{"compound": "tetragonal ZrHfBa2O6", "space_group": "P4/mmm, No. 123", "system": "(001) biaxial strain, ε = -1.6%", "method": "HSE06+BSE", "n at 589 nm including e–h interaction": 2.228}
{"compound": "monoclinic Nb5Ti", "space_group": "C2/m, No. 12", "method": "GGA-PBEsol", "bulk modulus B [GPa]": 169}